| compound | symmetry | method | density of electronic states g(E) within roughly 0.2 eV on either side of the Fermi level [states/eV per atom] | average band velocity magnitude at EF [10⁵ m/s] | GH [GPa] | VRH-averaged elastic modulus E [GPa] | second-order elastic constant C11 [GPa] | second-order elastic constant C12 [GPa] |
|---|---|---|---|---|---|---|---|---|
| Nb2CrMn | Fm-3m | DFT-PBEsol | 0.795 | 4.008 | 85.56 | 228.4 | 419.7 | 135.5 |